With DFT-PBEsol, we obtain for ZnNiCoTi (space group F222, #22) a volume of 11.9 Å3/atom. With MS0, we obtain for Zr2CO (space group R-3m, #166) (under 4 GPa pressure) a volume of 12.4 Å3/atom.